[HSE06] LiAg2SO4F (P-42m): cell volume per atom = 13.2 Å^3/atom
[rVV10] Sn2S3Se (P-1), +1.6% biaxial strain in the (100) plane, other dimensions held: lowest Γ-point phonon frequency excluding acoustic modes (imaginary reported as negative) = 60.10 1/cm
[PBEsol] ordered Sr0.5Ca0.5CO3 (R-3): v_t (polycrystal) = 2.928 km/s, Debye temperature derived from elastic moduli = 414.4 K
[r2SCAN+D3(BJ)] nitrosyl chloride (P21/c), at 4 GPa: cell volume per atom = 15.6 Å^3/atom
[MACE-MPA-0 (machine-learned potential)] LaRh2Si2N (I4/mmm): lowest Γ-point phonon frequency excluding acoustic modes (imaginary reported as negative) = 80.02 1/cm
[PET-OMAD-S (machine-learned potential)] Ta3Mo5 (Im-3m): enthalpy of formation = -0.14 eV per atom
[PBEsol] copper aluminum diselenide (P42/m) (remark: doubtful): directionally averaged lattice thermal conductivity κ_L at 300 K = 1.032 W/m-K, lattice contribution to the thermal conductivity normal to the c axis at 300 K = 0.624 W/m-K, phonon thermal conductivity along the c-axis at 300 K = 1.846 W/m-K, direction-averaged lattice contribution to the thermal conductivity at 300 K with every element isotopically pure = 1.036 W/m-K
[TPSS] ScHfN (P-6m2): DOS near E_F (about ±0.2 eV) = 0.389 states/eV per atom
[PBEsol] ordered Mg0.25Zn0.75S0.25Te0.75 (Amm2) (remark: without LO-TO splitting): highest optical phonon frequency at Γ = 309 1/cm
[r2SCAN] NbRuRhPt (Pmmm), keeping the MoRuRhPt lattice: DOS near E_F (about ±0.2 eV) = 0.466 states/eV per atom, average Fermi velocity = 5.744 10⁵ m/s, direction-averaged ω_p = 5.646 eV, orientation-averaged ρλ product = 10.27 10⁻¹⁶ Ω m²
[PBEsol+DMFT] HfTiVN3 (P3m1), ε_biax = -1.6% in the (0001) plane: calculated E_gap = 0.00 eV
[HSE06] Zn3Se2Te (Pmm2): calculated direct gap E_g,dir = 2.008 eV
[r2SCAN] Sr2CdPAs (P21/m) (remark: doubtful: a reported test of magnetic order or of stability may not show what is said of it): maximum phonon frequency at Γ (simulation cell) = 287.8 1/cm
[r2SCAN] ordered Mg0.25Cd0.75As2 (C222): hole conductivity effective mass (directional harmonic mean) = 0.232 m_e, G_VRH = 21.60 GPa, aggregate Young's modulus Y (VRH) = 55.79 GPa, maximum phonon frequency at Γ (simulation cell) = 280.2 1/cm, energy relative to the composition-weighted average of CdAs2 and MgAs2 in their I4122 forms = 1.124 meV/atom, Voigt-Reuss-Hill Poisson ratio ν_VRH = 0.291
[BEEF-vdW] CaScPt2Zn (I-4m2): enthalpy of formation = -0.89 eV per atom
[PET-MAD-S 1.6 (machine-learned potential)] RbKTl2Br3Cl (Pm): enthalpy of formation = -1.61 eV per atom
[LDA] ordered Mg0.75Zn0.25O (Pm-3m), at 5 GPa: cell volume per atom = 8.9 Å^3/atom
[PBEsol] Ca3Ta2O8 (R-3m): calculated direct gap E_g,dir = 4.081 eV
[mBEEF] FePdAl2 (P4/mmm): cell volume per atom = 12.5 Å^3/atom
[evGW@r2SCAN] PZO (R-3c): calculated E_gap = 3.61 eV
[PET-OMat-S (machine-learned potential)] Be3Hg2Se3Te2 (Cm): enthalpy of formation = -0.36 eV per atom
[Stillinger-Weber (force field)] ordered Cd0.25Hg0.25Zn0.5Te0.75Se0.25 (Cm): G_VRH = 21.00 GPa, aggregate Young's modulus Y (VRH) = 55.45 GPa, maximum phonon frequency at Γ (simulation cell) = 283.6 1/cm, energy relative to the composition-weighted average of CdHgZn2Te4 and CdHgZn2Se4 in their Cm forms = 6.125 meV/atom, Voigt-Reuss-Hill Poisson ratio ν_VRH = 0.320, isotropic aggregate V_P = 3.534 km/s
[r2SCAN+D3(BJ)] ordered RbSbS0.5Te1.5 (P1) (remark: doubtful): hole conductivity effective mass (directional harmonic mean) = 1.496 m_e
[rMS-RPBEl] TaMoZn4 (F-43m), on the lattice of ZrMoZn4: calculated E_gap = 0.00 eV
[r2SCAN] Ni2CuSn (I4/mmm) (remark: without LO-TO splitting): highest optical phonon frequency at Γ = 244 1/cm
[HSE06] Zr3SSeTe4 (P3m1), ε_biax = -2% in the (0001) plane: DOS near E_F (about ±0.2 eV) = 0.137 states/eV per atom
[PBEsol+DMFT] Mo2IrNi (Pmmm): largest local d moment surviving at long times in the paramagnet = 0.110 μB, largest equal-time local magnetic moment of any d shell = 1.757 μB, m*/m_band = 1.214
[PBEsol] Li2AlRhO4 (P2/m): enthalpy of formation = -2.03 eV per atom
[r2SCAN] BaMgCu2Si2 (P-3m1): DOS near E_F (about ±0.2 eV) = 0.459 states/eV per atom, direction-averaged ω_p = 4.567 eV, in-plane Drude plasma frequency = 4.945 eV, ω_p ∥ c = 3.698 eV, orientation-averaged ρλ product = 14.23 10⁻¹⁶ Ω m², in-plane ρλ product = 12.52 10⁻¹⁶ Ω m²
[PBEsol] Sc2InAl3N6 (P-3m1), ε_biax = -0.8% in the (0001) plane: calculated direct gap E_g,dir = 1.833 eV
[PET-MAD-S 1.6 (machine-learned potential)] InTlBi2 (I-42d): lowest Γ-point phonon frequency excluding acoustic modes (imaginary reported as negative) = 14.75 1/cm
[r2SCAN] RuZn2 (P4/mmm) (remark: without LO-TO splitting): highest optical phonon frequency at Γ = 275 1/cm